compound, space group, method, intrinsic resistivity at 300 K [μΩ·cm]
Hf2N, P-3m1, DFT-PBEsol, 44
Cu2CaGe2, "I4/mmm, tetragonal", DFT-r2SCAN, 10
AgCuY, "C2/m, monoclinic", DFT-r2SCAN, 18
LaIn, Imma, DFT-r2SCAN, 29